{"compound": "Hf2GeSiO8", "space_group": "I-4", "method": "PBEsol", "calculated density [g cm⁻³]": 8.184, "mean nearest-neighbour distance [Å]": 1.786, "unit cell dimension a [Å]": 4.779, "c [Å]": 10.41, "average distance between Hf and its 4 nearest neighbours [Å]": 2.118}
{"compound": "Co₃Ni", "space_group": "#44", "method": "PBEsol", "calculated density [g cm⁻³]": 9.449, "mean nearest-neighbour distance [Å]": 2.433, "unit cell dimension a [Å]": 2.447, "lattice constant b [Å]": 7.932, "c [Å]": 4.264, "average distance between Ni and its 12 nearest neighbours [Å]": 2.447}
{"compound": "ordered W₀.₅Mo₀.₅STe", "space_group": "#156", "method": "PBE+D3(BJ)", "calculated density [g cm⁻³]": 8.152, "mean nearest-neighbour distance [Å]": 2.519, "unit cell dimension a [Å]": 3.318, "c [Å]": 12.80, "average distance between S and its 3 nearest neighbours [Å]": 2.420}
{"compound": "CNNbTa", "space_group": "#25", "system": "(1,1) superlattice", "method": "r²SCAN", "calculated density [g cm⁻³]": 11.15, "mean nearest-neighbour distance [Å]": 2.235, "unit cell dimension a [Å]": 2.999, "lattice constant b [Å]": 5.731, "c [Å]": 5.196, "average distance between N and its 6 nearest neighbours [Å]": 2.259}